| Formula | Space group | Case | Theory | Remark | Calculated bandgap energy [eV] | measured |
|---|---|---|---|---|---|---|
| Sr2Nb2O7 | Cmc21 | -1.5% biaxial strain in the (001) plane | PBEsol | - | 2.81 | unstrained Sr2Nb2O7 (layered perovskite, Cmc21): band gap = 3.9 eV |
| N₆VW₅ | No. 156 | - | HISS+SOC | - | 0.00 | - |
| Sc2TiVO6 | R3 | - | PBEsol | not the ground state | 0.23 | - |
| MoO₈WZr | No. 8 | under uniaxial strain of -0.75% in the [010] direction | HSE06 | - | 4.19 | - |